* A-type Lu2O3: LDA theoretical direct band gap 3.819 eV [observed: Lu2O3 (Ia-3): band gap = 5.5 eV]
* ilmenite CoTiO3(0001) surface, 13.8 Å film: WC WF 4.70 eV
* L10 NiFe (space group P4/mmm), (110) surface, 10.7 Å film: PBEsol magnetic moment 1.67 μ_B/atom
* WSi2, (001)-oriented slab, about 12 Å thick: PBE unit-cell parameter a 3.229 Å, ⟨dNN⟩ 2.574 Å, z_max − z_min of the atomic positions 10.35 Å